gaseous YCl3(py) (name: trichloro(pyridine)yttrium) was studied in B2GP-PLYP-D3(BJ)//ωB97X-D3(BJ) (remark: not checked against measurements), where its ionization energy without geometry relaxation equals 10.70 eV, its adiabatic IE equals 9.60 eV, its E(neutral) − E(anion) with both at the neutral equilibrium geometry equals 0.80 eV, its adiabatic electron affinity (AEA) equals 1.34 eV and its anion vertical electron detachment energy (VEDE) equals 1.67 eV.

Cu-site Bi in amorphous Cu₅₀Ta₅₀ (sample mean, one value per site) was studied in r²SCAN (remark: not checked against measurements; a learned potential made the glass; only 2 sites gave a value), where its substitution energy relative to bulk Bi and bulk Cu equals 1.55 eV.

diffusion of H along the fcc Ir Σ5 (310)[001] symmetric tilt GB was studied in RPBE (remark: the same calculation in r2SCAN missed its lab check), where its Q along [001] (formation + migration) equals 0.25 eV, its Q along [13̄0] (formation + migration) equals 0.09 eV, its minimum activation energy over directions, referenced to bulk diffusion equals -0.23 eV and its segregation-corrected activation energy difference, Q_gb + E_seg − Q_bulk (easiest direction) equals -0.95 eV.

The band of the O-H stretch of weakly hydrogen-bonded OH bonded to Al (4 modes per cell) at the reacting site before the step O-H* + HfCl4 → O-HfCl3* + HCl on (OH + H)/AlN(101̄0) at full coverage (one OH atop each surface Al, one H atop each surface N) (0.9 nm² per periodic cell) was studied in r²SCAN+rVV10, where its lowest harmonic frequency in the band equals 3751 cm^-1 and its highest harmonic frequency in the band equals 3760 cm^-1.

A Fe(Zr) center in orthorhombic lead zirconate (atoms exchanged with reservoirs of the pure elements) was studied in r²SCAN with HSE06 band edges (remark: not checked against measurements), where its ΔH_f (E_F = E_VBM + E_g/2) equals 6.49 eV and its favoured charge state with the Fermi energy at the middle of the band gap equals -1 e.

SiH₃N(CH₃)₂(ads) on (Co,Si)-terminated CoSi(100) with CH₂CHCH₂(ads) already present at 3.4 nm⁻² (slab cell with a surface area of 1.17 nm²) was studied in optB88-vdW//rev-vdW-DF2 (remark: the same calculation in rev-vdW-DF2 missed its lab check on clean surfaces; an adsorbed state may be short-lived; it may split as it lands), where its binding energy to the surface (negative if bound) equals -0.81 eV and its change in adsorption energy relative to the clean surface (positive = weaker binding) equals 1.16 eV.

P on Si's site with added H near the interface of Al2O3 on Si(001) (3.2 Å into the Si from interface 1, the upper (001) face of Si against Al2O3) was studied in HSE (remark: one site in one model; includes a wider rearrangement of the stack; the passivant doesn't stay bonded at the defect; not checked against measurements), where its H detachment energy to a free atom (electron chemical potential at the Si valence band top, positive if bound) equals 1.15 eV, its binding energy relative to an isolated H atom with the Fermi level at Si midgap (positive = bound) equals 1.53 eV and its energy gained on binding a free hydrogen atom when the Fermi level lies at the conduction band minimum of silicon equals 2.09 eV.

An ordered monolayer of the phosphonic acid C8H19O3P (R-PO(OH)2 → RPO3* + H2, R = octyl) on bare Pt(111) (3.75 molecules per nm², 1 per cell) was studied in r²SCAN+rVV10 on rev-vdW-DF2 geometries (remark: not checked against measurements), where its monolayer formation energy per molecule from the uncoated substrate and the vapor (negative values favorable) equals -0.59 eV and its substrate work function before coating equals 5.84 eV.

Within r²SCAN+rVV10, the band of the bend of OH bonded to Si (mixed with the Si-O stretch of OH bonded to Si; motion of the slab's own bonds; 5 modes per cell) at the reacting site after the step O-HfCl3* + Me2NNH2 → O-HfCl2(NHNMe2)* + HCl (earlier: HfCl4 binds at O-H and loses Cl as HCl) on α-cristobalite SiO₂(101) surface with 4.9 single silanol groups per nm² (1.6 nm² per periodic cell) (remark: such values missed their lab check in r2SCAN+rVV10; the product may have lower forms) is found to have a lowest harmonic frequency in the band of 835 cm^-1, a highest harmonic frequency in the band of 900 cm^-1, a harmonic wavenumber ν̃ probed by a surface-normal electric field of 895 cm^-1 and a harmonic frequency for in-plane polarization of 848 cm^-1.

Within PBEsol on HSE06 geometries, a Na(Ga) center in GaAs (gallium arsenide) (charge -1, spin 1/2, about C3v symmetry, nucleus: Ga with 4 As at 2.41 to 2.47 Å, 6.71 Å from the atom with the most spin, mean of 3 alike) (remark: the isotropic part lacks core polarization) is found to have a Fermi contact term for ⁶⁹Ga of 1.50 MHz and a ⁶⁹Ga anisotropic hyperfine parameter b (A∥ = a + 2b) of 1.90 MHz.

Within TASK on r²SCAN+rVV10 geometries, a polar orthorhombic Hf₀.₅Zr₀.₅O₂(111) thin film (space group Pca2_1) with rhodium (111) top and bottom electrodes shorted together (6 cation planes thick, ordered alloy, fcc Rh strained to fit the film, abrupt single-domain model, polarization counted from cubic fluorite, with 1/2 O removed and 1/2 N added for each outermost cation at its top interface, polarized away from the top interface) (remark: not checked against measurements) is found to have a normal component of the electric field within the film (negative if directed against the polarisation) of 2.4 MV/cm.

Within LAK + defect scattering theory, an added Rh atom in CoSi2 (Fm-3m) (having taken the site of one Co, which it pushed off) (remark: not checked against measurements; less reliable, as a host atom has left its site) is found to have a residual resistivity per atomic percent in the dilute limit of 9.62 μΩ cm per at.%.

orthorhombic Pca2_1 ZrO₂:Sr (3.12% of cation sites) with compensating vacancies on 1.56% and additional uncompensated vacancies on 3.12% of the O sites (unstressed, one Zr₃₁SrO₆₁ SQS, uniform polarization inversion, polar → tetragonal → reversed polar) was studied in r²SCAN+rVV10, where its mean anion displacement relative to the cations equals 0.513 Å and its path-averaged effective charge of an anion equals -1.98 e.

an As dangling bond with one As, one Ga and one In back-bond, its As atom replaced by S, near the interface of Al₂O₃ on As-terminated In₀.₅Ga₀.₅As(001) (1.3 Å inside In₀.₅Ga₀.₅As from interface 2, where its bottom As-terminated (001) surface meets Al₂O₃) was studied in HISS (remark: one site in one model; a metastable level in HSE06; the same calculation in HSE06 missed its lab check), where its trap energy E_T − E_V for the -1/-2 transition, with respect to the In₀.₅Ga₀.₅As valence band equals 0.80 eV.

Within DD-PBE0 on HSE06 geometries, the (Hᵢ + Hᵢ) complex in rutile titanium dioxide (charge 0, spin 1, about C1 symmetry, nucleus: O with 3 Ti at 1.87 to 2.03 Å, 7.12 Å from the atom with the most spin) is found to have an isotropic ¹⁷O hyperfine constant A_iso of 2.67 MHz, an electron–nuclear dipolar coupling constant T for ¹⁷O (A∥ = A_iso + 2T) of -1.27 MHz and a Voronoi spin population of the atom of 0.013 electrons.

Within r²SCAN ΔSCF, an O atom (neighbours In at 2.07 Å (which has 5 O), In at 2.14 Å (5 O), In at 2.17 Å (6 O), In at 2.64 Å (6 O); 2.57 Å from the defect) at an O vacancy with one H 2.8 Å away (charge -1; as H on metal; the missing O was bonded to 3 In; the metals nearest to the vacant site are In at 1.5 Å, In at 1.9 Å, In at 2.3 Å, In at 2.8 Å and In at 3.4 Å) in a-InZnO (In:Zn = 5:1) (remark: not checked against measurements; a learned potential made the glass; metals trap two of the electrons, and in HSE06 such forms are almost never as stable as charge +1; without the cell's charged background, about 0.2 eV higher per unit of positive charge) is found to have an E_B(O 1s) − ⟨E_B(O 1s, defect-free film)⟩ of -0.30 eV.